First-principles data

formula & space group & method & result \\
\hline
BiCuO3 & Pnma & DFT-HSE06 & calculated minimum direct energy gap 1.65 eV; calculated band-gap energy (incl. SOC) 1.59 eV; calculated direct band gap with SOC 1.64 eV \\
NaW₂O₂Cl₆ & #44 & r2SCAN+U+rVV10 & W 5d orbital occupancy per atom 3.6; tungsten 5d band centre (filled states only, Fermi level at zero) -4.87 eV; O 2p orbital occupancy per atom 4.8; oxygen 2p band centre (filled states only, Fermi level at zero) -5.44 eV; Cl 3p orbital occupancy per atom 5.4; chlorine 3p band centre (filled states only, Fermi level at zero) -3.84 eV \\
LaAgZn₂ & #62 & DFT-r2SCAN & intraband plasma frequency 2.96 eV; rms Fermi velocity ⟨v_F²⟩^(1/2) 3.09 ×10⁵ m/s; bulk resistivity × electron mean free path 19.2 ×10⁻¹⁶ Ω m²; minimum plasma frequency 2.67 eV; maximum Drude plasma frequency 3.26 eV; product of bulk resistivity and mean free path (ρ_0λ) along the optimal axis 16.7 ×10⁻¹⁶ Ω m² \\
Zr3Ni8Al & R3m & DFT-r2SCAN & elastic modulus c11 298 GPa; elastic modulus c12 132 GPa; elastic modulus c13 116 GPa; elastic modulus c33 312 GPa; elastic modulus c44 64.5 GPa; elastic modulus c14 -5.7 GPa \\
PtCu₃Zn₄ & #51 & DFT-r2SCAN & real dielectric function ε_1(633 nm) -16; Im(ε) at 633 nm 8.3 \\
Ca₂La₂Sb₂N & #139 & r2SCAN+rVV10 & Fermi-level DOS including spin-orbit effects 0.47 per eV per atom \\
Y2C2Te & C2/c & DFT-r2SCAN & elastic modulus c44 35.7 GPa; elastic modulus c55 49.3 GPa; elastic modulus c66 53.6 GPa; elastic modulus c15 -0.3 GPa; elastic modulus c25 -21.4 GPa; elastic modulus c35 14.7 GPa \\
Ba₅Sb₂P & #15 & r2SCAN+rVV10 & elastic modulus c46 1.3 GPa \\
Ag₃Ga₃Sn & #194 & DFT-r2SCAN & Ag–Ga nearest-neighbor distance 2.69 Å; Ag–Sn nearest-neighbor distance 2.94 Å \\
K3Na3CdCl8 & R-3m & r2SCAN+rVV10 & E_above_hull 26 meV/atom; cohesion energy 3.25 eV/atom; density 2.40 g/cc \\
Cs₂LiTiCl₆ & #71 & r2SCAN+U+rVV10 & site-resolved magnetic moment (Ti) 0.84 μ_B \\
Sr2MnPd3Sb4 & P-4m2 & DFT-r2SCAN & magnitude of the Mn quadrupole coupling constant 3.37 MHz; highest zero-field quadrupole resonance frequency of the Mn nuclei 1.01 MHz \\